Computed values

Q: What does LDA give for rock-salt lanthanum monotelluride (Fm-3m)?
A: The compression modulus is 67 GPa.
In experiments on LaTe (Fm-3m), the bulk modulus is 60.6 GPa.